According to r2SCAN, a neutral missing sulfur atom (V_S) in HgMgS2 in R3m, rhombohedral (3a site (0, 0, 0.88), S-rich conditions) has a formation energy before relaxation of 2.95 eV and a ΔM_net of 0.0 μ_B.

According to r²SCAN with HSE06 band edges, Mg on Sc's site in CaSc2TiO6 in R3 (site 3a at 0 0 0.72, in the growth that favours it most) (remark: further charges may be stable) has a formation energy in the -1 charge state with the Fermi level at the valence band maximum of 2.50 eV.